When an O atom (bonded to 3 Ga; 3.27 Å from the defect) at an O vacancy with one H 2.1 Å away (charge -1; as H on metal; the missing O was bonded to 3 Ga; the metals nearest to the vacant site are Ga at 1.5 Å, Ga at 1.6 Å, Ga at 2.1 Å, Ga at 3.2 Å and Zn at 3.3 Å) in amorphous oxide of Ga and Zn in the atomic ratio 5:1 is calculated with HSE06 on r2SCAN geometries (remark: such values missed their lab check; a learned potential made the glass; metals trap two of the electrons), the quadrupole coupling C_Q of ¹⁷O is 4.78 MHz.